Calculated properties

fluorinated monoclinic HfO2(-111) surface at a F coverage of 18.3 nm⁻², reaction Hf(PMe3)2* + 4 F* → Hf vacancy + HfF4(PMe3)2(g) at a top Hf atom (originally bonded to 6 F; already out on the surface, 6.3 Å from its lattice site), after surface restructuring, in a cell of 1.31 nm² by RPBE//r2SCAN+rVV10 (remark: not checked against measurements; a state may be metastable; the surface has many rebuilt forms, and lower ones may exist; the surface is metastable, as it has a lower form) → desorption energy of the etch product 0.83 eV
NiO (100) surface, no adsorbates, reaction NiCl2(py)* + 2 H* (on O) → Ni vacancy holding 2 H + NiCl2(py)(g) (py = pyridine) at a top Ni atom (originally bonded to 5 O), in-plane supercell area: 1.38 nm2 by RPBE//r2SCAN+rVV10 (remark: not checked against measurements) → desorption energy of the etch product 0.59 eV
CuCl(110), reaction Cu(NH3)* + Cl* → Cu vacancy + CuCl(NH3)(g) at a top Cu atom (originally bonded to 3 Cl), 1.60 nm² cell by ωB97M-V//r2SCAN+rVV10 (remark: not checked against measurements; the whole slab distorted, so it may not be the real surface) → desorption energy of the etch product 1.76 eV
fluorinated rutile SnO2 (110) facet with 9.3 × 10¹⁴ F atoms/cm², reaction Sn(Me2amd)* + 3 F* → Sn vacancy + SnF3(Me2amd)(g) (Me2amd = N,N'-dimethylacetamidinate) at a top Sn atom (originally bonded to 5 O and 1 F), in-plane supercell area: 1.29 nm2 by r2SCAN+rVV10 (remark: not checked against measurements; sensitive to the slab's thickness) → desorption energy of the etch product 5.54 eV
amorphous HfOF2, reaction Hf(acac)* + 3 F* → Hf vacancy + HfF3(acac)(g) at a top Hf atom (originally bonded to 6 F), 1.39 nm² cell by RPBE//r2SCAN+rVV10 (remark: not checked against measurements; one site of one small amorphous model) → desorption energy of the etch product 0.73 eV
LaCl3(10-10), reaction La(OiPr)3* → La vacancy + La(OiPr)3(g) at a top La atom (originally bonded to 8 Cl), 1.96 nm² cell by ωB97M-V//r2SCAN+rVV10 (remark: not checked against measurements) → desorption energy of the etch product 5.89 eV
ScF3(100) at its fivefold site, reaction Sc(SCH3)2* + F* → Sc vacancy + ScF(SCH3)2(g) at a top Sc atom (originally bonded to 5 F), 1.62 nm² cell by rev-vdW-DF2//r2SCAN+rVV10 (remark: not checked against measurements; a state may be metastable; includes a rearrangement of the surface; the vacancy's form may be peculiar to r2SCAN+rVV10) → desorption energy of the etch product 5.37 eV
LaF3(0001), reaction La(CF3COO)2* + F* → La vacancy + LaF(CF3COO)2(g) at a top La atom (originally bonded to 9 F), in-plane supercell area: 1.33 nm2 by rev-vdW-DF2//r2SCAN+rVV10 (remark: not checked against measurements) → desorption energy of the etch product 5.45 eV